Calculated properties

[DFT (LDA)] Si3Ge2Sn [P3m1] (remark: doubtful: the gap is so narrow that the bands may be inverted): electron effective mass = 0.28 m_e
[DFT-PBEsol] InNa5S4 [P21/m], (010) biaxial strain, ε = +1.5%: electron effective mass = 0.27 m_e